DFT results

At the r²SCAN+rVV10 level, Ca3MgSnTe5 (P3m1) shows a theoretical direct band gap of 1.50 eV.

According to r2SCAN, F6TaTl (R-3) has a bulk modulus B_0 of 20 GPa.

According to a learned potential, on slabs that it relaxed and DFT didn't, La6Sn2C (Fm-3m) (face: (1 0 0)) has a weighted surface energy ⟨γ⟩ from the Wulff construction (slabs optimised with an ML potential, not with DFT) of 0.93 J m-2, a percentage area of the dominant form in the equilibrium habit, from slabs optimised with a machine-learned interatomic potential and not DFT of 49 %, a Wulff shape flatness (MLIP-relaxed slabs, no DFT relaxation) of 1, an elongation of the equilibrium crystal shape from slabs relaxed with a machine-learned potential rather than DFT of 1, a sphericity Ψ of the Wulff construction from slabs optimized with a machine-learned interatomic potential and not with DFT of 0.96 and a proportion of the equilibrium habit covered by {100} faces, based on MLP-relaxed slabs without DFT re-relaxation of 16 %.

At the r2SCAN level, lutetium fluoride (P-3c1) shows a shear modulus G of 63 GPa and a tensile modulus of 166 GPa.

At the r2SCAN level, ZnMo2O7 (Pa-3) shows a crystal density of 3.48 g/cc, a signed distance to the hull of all other phases (positive above) of 37 meV per atom and an atomization energy per atom of 5.24 eV atom⁻¹.

At the r2SCAN level, Ir2Si3 (P-3m1) shows a ΔH_f of -0.45 eV atom⁻¹.

According to r2SCAN, AgF5Sn (100) (C2/c) has a surface energy γ of 0.22 J m-2.

At the r2SCAN level, AlLiMg2S4 (Pmn21) shows a crystal density of 2.05 g/cc, a signed distance to the hull of all other phases (positive above) of 11 meV per atom and an atomization energy per atom of 4.12 eV atom⁻¹.

At the r2SCAN level, AsO3Sc (001) (Pnma) shows a surface energy γ of 0.28 J m-2.

According to r2SCAN, the (13-1) surface of TaTeI3 (C2/c) has a surface energy γ of 0.06 J m-2.

At the r2SCAN level, Ag7Hg2 (P-3m1) shows a crystal density of 11.45 g/cc, a signed distance to the hull of all other phases (positive above) of 43 meV per atom, an atomization energy per atom of 2.29 eV atom⁻¹ and an electronic DOS g(E_F) of 0.27 per eV per atom.

At the r2SCAN level, CmTi2O6 (C2/m) shows a bulk modulus B_0 of 142 GPa.

At the r²SCAN+rVV10 level, RbTe14Y5 (P21/m) shows a volume per atom of 32.5 Å^3/atom.

At the r2SCAN level, Ag2O7Ru2 (Imma) shows a volume per atom of 11.7 Å^3/atom.

At the r2SCAN level, AsGe16MoSi31Sn15 (P1) shows a shear modulus G of 45 GPa and a tensile modulus of 113 GPa.

According to r²SCAN+U, delafossite copper aluminum oxide (R-3m) has a magnetic moment of 0.00 μB/atom.